Relaxed structures from a DFT study of Br on Sb's site in Al8SbAs7 (F-43m)

They can include metastable forms and reference structures, such as a clean host or a free molecule. Learned potentials proposed many of the starting structures, and made any amorphous part.

A periodic cell (Al32As28BrSb3, charge +2), relaxed in HSE06:
64
Lattice="0 11.485 0 -11.485 0 0 0 0 11.485" pbc="T T T"
As -5.741 0.007 0.004
As -2.858 2.864 0.034
As -11.482 5.748 0.005
Sb -5.741 5.748 0.006
As -8.625 8.631 0.034
Br -0.014 11.476 0.019
Al -4.329 1.432 1.437
Al -1.43 4.337 1.435
Al -10.057 7.16 1.437
Al -7.152 10.06 1.436
Al -7.237 4.252 1.511
Al -4.247 7.242 1.513
Al -9.895 1.594 1.587
Al -1.574 9.916 1.581
As -2.859 0.032 2.868
As -5.731 2.876 2.873
As -0.028 2.866 2.864
As -2.87 5.739 2.876
As -8.614 5.758 2.872
As -11.458 8.63 2.867
As -5.75 8.619 2.876
As -8.623 11.461 2.865
Al -7.236 1.51 4.249
Al -9.979 4.253 4.25
Al -1.429 1.433 4.336
Al -4.314 4.318 4.32
Al -7.172 7.176 4.32
Al -1.507 7.24 4.255
Al -4.249 9.983 4.255
Al -10.056 10.06 4.336
As -11.483 0.006 5.748
Sb -5.742 0.01 5.748
As -2.866 2.876 5.738
Sb -11.48 5.748 5.747
As -5.738 5.752 5.745
As -8.613 8.623 5.738
As -8.607 2.881 5.752
As -2.87 8.62 5.757
Al -10.05 1.439 7.153
Al -4.242 1.509 7.243
Al -7.166 4.324 7.175
Al -1.502 4.251 7.243
Al -9.98 7.247 7.243
Al -4.313 7.176 7.179
Al -7.238 9.987 7.243
Al -1.43 10.059 7.16
As -8.621 0.042 8.627
As -11.447 2.868 8.627
As -5.743 2.881 8.616
As -8.608 5.747 8.616
As -2.865 5.756 8.62
As -5.733 8.624 8.619
As -0.028 8.631 8.633
As -2.858 11.461 8.633
Al -1.576 1.59 9.906
Al -9.899 9.913 9.906
Al -4.243 4.254 9.988
Al -7.235 7.246 9.988
Al -7.146 1.44 10.056
Al -10.05 4.343 10.056
Al -1.43 7.158 10.064
Al -4.331 10.059 10.063
As -8.62 2.869 11.454
As -2.859 8.631 11.464

A periodic cell (Al32As28BrSb3, charge +1, net moment 1 μB), relaxed in HSE06:
64
Lattice="0 11.485 0 -11.485 0 0 0 0 11.485" pbc="T T T"
As -5.742 0.006 0.004
As -2.862 2.87 0.037
As -11.482 5.748 0.004
Sb -5.742 5.747 0.003
As -8.62 8.628 0.037
Br -0.014 11.476 0.019
Al -4.325 1.438 1.443
Al -1.436 4.329 1.443
Al -10.052 7.165 1.443
Al -7.16 10.053 1.443
Al -7.247 4.242 1.514
Al -4.243 7.246 1.514
Al -9.872 1.617 1.616
Al -1.579 9.91 1.586
As -2.859 0.034 2.866
As -5.73 2.876 2.874
As -0.03 2.87 2.869
As -2.869 5.741 2.876
As -8.614 5.759 2.874
As -11.456 8.63 2.866
As -5.747 8.621 2.876
As -8.619 11.459 2.869
Al -7.244 1.51 4.241
Al -9.979 4.245 4.241
Al -1.436 1.438 4.332
Al -4.309 4.312 4.316
Al -7.177 7.181 4.316
Al -1.507 7.245 4.251
Al -4.243 9.983 4.25
Al -10.051 10.053 4.331
As -11.483 0.006 5.748
Sb -5.742 0.009 5.749
As -8.607 2.882 5.748
As -2.867 2.876 5.738
Sb -11.48 5.747 5.749
As -5.739 5.751 5.746
As -8.613 8.623 5.738
As -2.869 8.621 5.754
Al -10.044 1.445 7.16
Al -7.172 4.317 7.179
Al -4.309 7.181 7.184
Al -1.436 10.053 7.167
Al -4.235 1.51 7.251
Al -1.506 4.242 7.255
Al -9.979 7.255 7.251
Al -7.248 9.983 7.254
As -8.619 0.046 8.625
As -11.444 2.87 8.625
As -5.741 2.882 8.615
As -8.608 5.748 8.615
As -2.867 5.758 8.621
As -5.731 8.623 8.62
As -0.03 8.628 8.627
As -2.862 11.459 8.627
Al -1.607 1.614 9.883
Al -9.875 9.883 9.883
Al -4.235 4.245 9.987
Al -7.244 7.255 9.986
Al -7.153 1.445 10.051
Al -10.044 4.336 10.051
Al -1.436 7.165 10.058
Al -4.324 10.053 10.058
As -8.618 2.872 11.45
As -2.859 8.63 11.463

A periodic cell (Al32As28BrSb3), relaxed in HSE06 with forces of up to 0.11 eV/Å left:
64
Lattice="0 11.485 0 -11.485 0 0 0 0 11.485" pbc="T T T"
As -5.744 0.007 0.002
As -2.851 2.855 0.013
As -11.483 5.744 0.001
As -8.634 8.638 0.012
Sb -5.821 5.667 0.087
Al -4.305 1.432 1.437
Al -1.457 4.336 1.436
Al -10.058 7.184 1.437
Al -7.153 10.032 1.436
Al -4.272 7.217 1.492
Al -1.557 9.931 1.52
Al -7.389 4.101 1.609
Al -9.384 2.105 2.099
As -2.841 0.019 2.848
As -0.1 2.875 2.842
As -11.47 8.648 2.849
As -8.614 11.389 2.842
As -5.675 2.862 2.881
As -8.628 5.814 2.881
As -2.876 5.76 2.873
As -5.729 8.614 2.873
Al -7.321 1.561 4.156
Al -9.928 4.169 4.156
Al -1.439 1.452 4.32
Al -4.29 4.309 4.314
Al -7.18 7.2 4.314
Al -1.49 7.242 4.25
Al -4.247 9.999 4.25
Al -10.037 10.051 4.322
As -11.475 0.015 5.733
Sb -5.769 0.05 5.713
Sb -11.44 5.719 5.713
As -5.747 5.743 5.737
As -2.874 8.615 5.747
As -8.599 2.891 5.782
As -2.869 2.876 5.753
As -8.612 8.62 5.753
Al -1.431 10.058 7.144
Al -10.04 1.449 7.163
Al -4.244 1.496 7.241
Al -7.173 4.316 7.199
Al -1.496 4.255 7.239
Al -9.993 7.245 7.24
Al -4.318 7.171 7.174
Al -7.234 9.994 7.239
As -8.628 0.026 8.627
As -11.463 2.861 8.626
As -5.728 2.88 8.614
As -2.883 5.747 8.619
As -8.61 5.762 8.614
As -5.743 8.605 8.618
As -0.045 8.624 8.621
As -2.865 11.443 8.62
Al -1.56 1.542 9.915
Al -9.949 9.93 9.916
Al -7.157 1.442 10.036
Al -10.047 4.332 10.035
Al -4.265 4.257 10.015
Al -7.231 7.224 10.016
Al -1.443 7.151 10.056
Al -4.34 10.046 10.055
As -8.664 2.825 11.359
Br -0.08 11.41 11.421
As -2.882 8.609 11.452

A periodic cell (Al32As28BrSb3, charge +2), relaxed in DD-RSH-CAM:
64
Lattice="0 11.485 0 -11.485 0 0 0 0 11.485" pbc="T T T"
As -5.741 0.007 0.004
As -2.857 2.862 0.035
As -11.482 5.747 0.005
Sb -5.741 5.748 0.006
As -8.627 8.633 0.035
Br -0.014 11.475 0.019
Al -4.329 1.432 1.437
Al -1.43 4.336 1.435
Al -10.057 7.16 1.437
Al -7.153 10.06 1.436
Al -7.238 4.251 1.51
Al -4.247 7.243 1.512
Al -9.901 1.588 1.581
Al -1.568 9.921 1.575
As -2.857 0.032 2.866
As -5.731 2.876 2.873
As -0.028 2.864 2.863
As -2.87 5.74 2.876
As -8.614 5.758 2.872
As -11.457 8.632 2.866
As -5.749 8.619 2.876
As -8.625 11.461 2.863
Al -7.238 1.509 4.248
Al -9.98 4.251 4.248
Al -1.429 1.433 4.336
Al -4.313 4.317 4.32
Al -7.172 7.176 4.32
Al -1.506 7.241 4.254
Al -4.248 9.984 4.254
Al -10.056 10.06 4.336
As -11.483 0.006 5.748
Sb -5.742 0.01 5.748
As -2.866 2.876 5.738
Sb -11.48 5.748 5.747
As -5.738 5.752 5.745
As -8.613 8.623 5.738
As -8.607 2.881 5.751
As -2.87 8.62 5.756
Al -10.05 1.439 7.153
Al -4.24 1.508 7.245
Al -1.502 4.25 7.245
Al -7.166 4.323 7.175
Al -9.981 7.249 7.245
Al -4.313 7.176 7.18
Al -7.239 9.988 7.245
Al -1.43 10.059 7.161
As -8.622 0.043 8.629
As -11.446 2.867 8.629
As -5.742 2.881 8.616
As -8.608 5.747 8.616
As -2.865 5.756 8.62
As -5.733 8.624 8.619
As -0.028 8.633 8.634
As -2.856 11.461 8.635
Al -1.57 1.584 9.912
Al -9.905 9.919 9.912
Al -4.241 4.253 9.989
Al -7.237 7.248 9.989
Al -7.146 1.44 10.056
Al -10.05 4.343 10.056
Al -1.43 7.158 10.064
Al -4.331 10.059 10.064
As -8.621 2.868 11.453
As -2.857 8.632 11.463

A periodic cell (Al32As28BrSb3, charge +1, net moment 1 μB), relaxed in DD-RSH-CAM:
64
Lattice="0 11.485 0 -11.485 0 0 0 0 11.485" pbc="T T T"
As -5.742 0.006 0.006
As -2.859 2.865 0.038
Sb -5.743 5.748 0.004
As 0.001 5.747 0.006
As -8.625 8.631 0.039
Br -0.015 11.473 0.02
Al -4.328 1.438 1.444
Al -1.438 4.33 1.444
Al -10.052 7.16 1.443
Al -7.159 10.052 1.444
Al -7.247 4.243 1.507
Al -4.245 7.245 1.509
Al -9.883 1.606 1.599
Al -1.573 9.915 1.58
As -2.859 0.037 2.866
As -5.734 2.877 2.874
As -0.032 2.865 2.866
As -2.869 5.745 2.877
As -8.612 5.756 2.875
As -11.452 8.629 2.866
As -5.744 8.62 2.877
As -8.624 11.456 2.866
Al -7.242 1.502 4.241
Al -9.987 4.247 4.242
Al -1.437 1.438 4.335
Al -4.309 4.312 4.316
Al -7.176 7.181 4.316
Al -1.5 7.242 4.254
Al -4.245 9.988 4.254
Al -10.052 10.052 4.335
As 0.001 0.005 5.749
As -8.604 2.885 5.742
As -2.868 2.877 5.741
As -5.738 5.751 5.745
As -8.612 8.621 5.741
Sb -5.743 0.01 5.75
Sb -11.48 5.745 5.752
As -2.869 8.618 5.752
Al -10.043 1.447 7.152
Al -7.172 4.318 7.179
Al -4.31 7.18 7.184
Al -1.438 10.051 7.165
Al -4.235 1.503 7.251
Al -1.501 4.241 7.255
Al -9.987 7.254 7.25
Al -7.248 9.989 7.254
As -8.618 0.054 8.624
As -11.436 2.871 8.625
As -5.735 2.886 8.612
As -8.604 5.755 8.612
As -2.869 5.756 8.619
As -5.735 8.622 8.619
As -0.033 8.63 8.631
As -2.859 11.456 8.63
Al -1.589 1.602 9.893
Al -9.886 9.9 9.892
Al -7.146 1.447 10.05
Al -4.235 4.248 9.995
Al -10.043 4.343 10.05
Al -7.243 7.256 9.995
Al -1.437 7.161 10.058
Al -4.329 10.052 10.058
As -8.617 2.872 11.442
As -2.859 8.63 11.459

A periodic cell (Al32As28BrSb3), relaxed in DD-RSH-CAM with forces of up to 0.10 eV/Å left:
64
Lattice="0 11.485 0 -11.485 0 0 0 0 11.485" pbc="T T T"
As -5.743 0.006 0.002
As -2.849 2.853 0.013
As -11.483 5.745 0.001
As -8.636 8.64 0.013
Sb -5.819 5.668 0.086
Al -4.306 1.432 1.437
Al -1.458 4.337 1.435
Al -10.058 7.183 1.436
Al -7.153 10.031 1.434
Al -4.271 7.219 1.491
Al -1.552 9.936 1.515
Al -7.388 4.102 1.603
Al -9.39 2.099 2.094
As -2.84 0.02 2.846
As -0.102 2.873 2.84
As -11.469 8.649 2.847
As -8.616 11.387 2.84
As -5.679 2.861 2.881
As -8.628 5.811 2.88
As -2.876 5.76 2.873
As -5.729 8.614 2.873
Al -7.32 1.555 4.157
Al -9.934 4.169 4.157
Al -1.49 7.243 4.249
Al -4.246 9.999 4.249
Al -1.439 1.451 4.321
Al -4.291 4.309 4.314
Al -7.18 7.198 4.313
Al -10.038 10.051 4.323
As -11.475 0.015 5.734
Sb -5.767 0.049 5.715
Sb -11.441 5.721 5.715
As -5.747 5.743 5.737
As -2.874 8.615 5.747
As -8.599 2.891 5.777
As -2.869 2.876 5.752
As -8.612 8.62 5.752
Al -1.431 10.058 7.145
Al -10.04 1.449 7.162
Al -4.242 1.496 7.244
Al -7.174 4.316 7.199
Al -1.496 4.254 7.241
Al -9.993 7.247 7.243
Al -4.318 7.171 7.174
Al -7.235 9.994 7.241
As -8.629 0.028 8.628
As -11.461 2.86 8.627
As -5.728 2.88 8.614
As -2.883 5.747 8.619
As -8.609 5.762 8.614
As -5.743 8.605 8.618
As -0.045 8.626 8.623
As -2.863 11.443 8.623
Al -1.554 1.537 9.92
Al -9.953 9.935 9.921
Al -7.156 1.441 10.036
Al -10.048 4.332 10.035
Al -4.263 4.256 10.015
Al -7.232 7.226 10.016
Al -1.443 7.151 10.056
Al -4.339 10.046 10.055
As -8.666 2.823 11.358
Br -0.077 11.413 11.424
As -2.88 8.611 11.452
